Calculated properties

## ScGe₂SbS₅ (#156)
LDA results
remark: doubtful: it includes the strain energy of another functional's geometry
formation energy per atom: -0.76 eV/atom

## Ag₅Co₆Ru₃ (#156)
SevenNet-0 (machine-learned potential) results
second-order elastic constant C44: 19.88 GPa